{"formula": "SiH3SiH2 adsorbed on Si-terminated CoSi2(111) precovered with 0.7 iPr-dad per nm²", "case": "1.49 nm² cell, iPr-dad: 1,4-diisopropyl-1,4-diazabutadiene", "xc": "rev-vdW-DF2", "shortest bond from adsorbate Si to surface Co [Å]": 2.36, "shortest bond from adsorbate Si to surface Si [Å]": 2.84, "longest Si-H bond length within the adsorbate [Å]": 1.52, "Si-Si bond length within the adsorbate [Å]": 2.38}